First-principles data

According to DD-r²SCANH, In<sub>Ag</sub> in chalcopyrite silver aluminium sulfide (site fraction 1/8) has a calculated gap between the highest occupied and lowest unoccupied levels of 1.690 eV.